1. indium rhodium telluride InRhTe2 (R-3m, no. 166): r²SCAN c13 27.65 GPa, c33 58.79 GPa, c44 2.33 GPa, direction-averaged Drude plasma frequency 3.926 eV, ωp (basal plane) 4.725 eV, c-axis Drude plasma frequency 1.261 eV
2. B2NP (R3m, no. 160): GFN1-xTB (tight binding) c13 93.99 GPa, c33 579.8 GPa, c44 161.2 GPa, isotropic Poisson ratio (VRH) 0.184, empirical Vickers hardness estimate 25.79 GPa, longitudinal acoustic velocity (polycrystalline average) 11.97 km/s
3. scandium nitride Sc2N (R-3m, no. 166): PBEsol c13 34.71 GPa, c33 194.9 GPa, c44 32.55 GPa, direction-averaged Drude plasma frequency 3.614 eV, ωp (basal plane) 4.196 eV, c-axis Drude plasma frequency 1.993 eV
4. Hf3SSe5 (P3m1): r2SCAN+rVV10 c13 8.54 GPa, c33 36.74 GPa, c44 10.93 GPa, isotropic Poisson ratio (VRH) 0.214
5. MgNi2Al intermetallic (P4/mmm, no. 123): HSE06 c13 105.4 GPa, c33 138.9 GPa, c44 91.98 GPa, isotropic Poisson ratio (VRH) 0.301, longitudinal acoustic velocity (polycrystalline average) 5.953 km/s, polycrystalline shear wave velocity 3.175 km/s
6. Mo3Rh2Co intermetallic (P-6m2, no. 187): PBEsol c13 178.5 GPa, c33 498.4 GPa, c44 125.8 GPa, highest spin moment of any atom 0.444 Bohr magnetons, isotropic Poisson ratio (VRH) 0.336, longitudinal acoustic velocity (polycrystalline average) 6.142 km/s
7. TiPtCu intermetallic (P-6m2, no. 187): PBEsol c13 99.17 GPa, c33 351.3 GPa, c44 18.06 GPa, direction-averaged Drude plasma frequency 5.968 eV, ωp (basal plane) 5.371 eV, c-axis Drude plasma frequency 7.011 eV
8. Mn2FeAl3 intermetallic (P4/mmm, no. 123): PBEsol c13 134.4 GPa, c33 207.0 GPa, c44 140.0 GPa, highest spin moment of any atom 2.052 Bohr magnetons, isotropic Poisson ratio (VRH) 0.255, longitudinal acoustic velocity (polycrystalline average) 7.245 km/s
9. strontium lanthanum hafnium oxide SrLa2HfO6 (R3, no. 146): PBEsol c13 67.93 GPa, c33 117.4 GPa, c44 47.01 GPa, isotropic Poisson ratio (VRH) 0.310, longitudinal acoustic velocity (polycrystalline average) 5.072 km/s, polycrystalline shear wave velocity 2.660 km/s
10. Zn2Ga2O5 (R3m): PBEsol c13 111.9 GPa, c33 294.2 GPa, c44 49.76 GPa, isotropic Poisson ratio (VRH) 0.367, longitudinal acoustic velocity (polycrystalline average) 6.408 km/s, polycrystalline shear wave velocity 2.937 km/s
11. Sr2SiO4 (I4/mmm, no. 139): PBEsol c13 88.32 GPa, c33 251.1 GPa, c44 74.65 GPa, isotropic Poisson ratio (VRH) 0.247, longitudinal acoustic velocity (polycrystalline average) 6.860 km/s, polycrystalline shear wave velocity 3.975 km/s
12. cesium sodium mercury selenide CsNaHgSe2 (I-4m2, no. 119): vdW-DF-C09 c13 14.52 GPa, c33 29.39 GPa, c44 12.85 GPa, isotropic Poisson ratio (VRH) 0.254, longitudinal acoustic velocity (polycrystalline average) 2.681 km/s, polycrystalline shear wave velocity 1.539 km/s